| Crystal | System | Theory | Remark | Local s spin magnetization inside the PAW sphere [electrons] | p-projected spin density integrated over the atomic PAW sphere [electrons] |
|---|---|---|---|---|---|
| low-density amorphous structure of InGaZnO4 at 5.24 grams per cubic centimetre | O atom (neighbours Zn at 1.98 Å (which has 4 O), In at 2.09 Å (4 O), In at 2.10 Å (5 O); 3.52 Å from the defect) at an O vacancy holding one H (charge 0; as H on metal; the missing O was bonded to 1 In, 1 Ga and 1 Zn; nearest metals Zn at 1.9 Å, In at 2.3 Å, Ga at 3.2 Å, In at 3.7 Å and In at 3.8 Å) | LAK on r²SCAN geometries | a learned potential made the glass; it may ionize in a larger cell; this form is never the stable one in HSE06 | 0.010 | 0.017 |